[Ni(SO₄)(H₂O)₅] in aqueous solution, octahedral, triplet, ligand bound by 1 sulfuryl O; ligand, in any protonation state: sulfate by ωB97M-V/SMD//B3LYP-D4 with no outer waters => IAO-derived charge on the nickel atom 1.40 e, Σq_IAO over the SO₄ ligand -1.69 e, average net charge per water ligand from IAO population analysis 0.06 e, q_IAO(most positive H) 0.434 e, electron spin population at the nickel centre 1.78
atomic phosphorus adsorbed as a layer on Ni/Si-terminated NiSi(111), surface cell area 1.16 nm² by optB88-vdW//rev-vdW-DF2 (remark: not checked against measurements) => E_form per adsorbate (mean, 0.9 nm⁻², reference states PH₃(g), H₂(g)) -1.12 eV, E_form per adsorbate (mean, 2.6 nm⁻², reference states PH₃(g), H₂(g)) -1.08 eV, E_form per adsorbate (mean, 5.2 nm⁻², reference states PH₃(g), H₂(g)) -0.90 eV, E_form per adsorbate (mean, 7.8 nm⁻², reference states PH₃(g), H₂(g)) -0.73 eV, E_form per adsorbate (mean, 10.4 nm⁻², reference states PH₃(g), H₂(g)) -0.56 eV, E_form per adsorbate (mean, 13.0 nm⁻², reference states PH₃(g), H₂(g)) -0.48 eV
one Nb atom on free-standing graphene with a single C vacancy whose 3 rim atoms are replaced by N by HSE06+rVV10 on r2SCAN+rVV10 geometries (remark: not checked against measurements; the saddle is unconfirmed; leaving the opening costs more) => permeation barrier across the sheet, referenced to the landing site 2.65 eV
substitutional Mo on the Zr site in freestanding 1T-ZrSe₂ monolayer by HSE06 (remark: depends on the cell's size; such values missed their lab check) => transition level ε(1+/0) measured from the VBM -0.04 eV, transition level ε(1+/0) measured down from the CBM 1.25 eV, ε(+1/0) − E_vac -6.22 eV
wurtzite-structure Al₀.₇₅Sc₀.₂₅N with 8.33% of its cation sites occupied by B, (0001) film, biaxial strain ε = +2%, one quasi-random cation arrangement in an Al₃₂Sc₁₂B₄N₄₈ cell by r2SCAN+rVV10 => mean in-plane Born effective charge of Al (plane normal to c) 2.62 e, Z*33(Al), mean, with axis 3 along c 2.80 e, mean in-plane Born effective charge of B (plane normal to c) 2.16 e, Z*33(B), mean, with axis 3 along c 2.63 e, mean in-plane Born effective charge of Sc (plane normal to c) 3.02 e, Z*33(Sc), mean, with axis 3 along c 3.32 e
surface-bound cyclohexa-1,3-diene on the (111) facet of Cu, chd: 1,3-cyclohexadiene by rev-vdW-DF2 => shortest C-Cu distance (adsorbate C, surface Cu) 2.31 Å, longest C–C bond in the adsorbed species 1.53 Å
H-adsorbed Al(110) (θ = 1.1 H/nm², initially adsorbate-free surface), reaction H(g) → H(surface), 0.90 nm² surface cell by r2SCAN+rVV10 (remark: this method missed its lab check) => mean differential reaction energy over the range from zero to this coverage -2.32 eV
gaseous F2, name: fluorine by binary-encounter-Bethe (BEB) theory on Hartree-Fock orbitals with an ωB97M-V threshold (remark: not checked against measurements) => total ionization cross section at an incident electron energy of 500 eV 1.58 Å², total ionization cross section at an incident electron energy of 1000 eV 1.02 Å²